DFT results

Crystal & Symmetry & Case & Method & Remark & Segregation energy at the site closest to the fault plane (negative = bound) [eV] & Segregation energy at the lowest-energy site near the fault (negative = bound) [eV] & Change in fault energy per 1% of sites, estimated for a dilute random solid solution [mJ/m²] \\
\hline
SiC & F-43m & Te on Si's site at the extrinsic stacking fault on (111), charge 0 & r²SCAN & not checked against measurements; the charge may not stay on the guest; a lower structure may be missing & 0.531 & 0.415 & 40.1 \\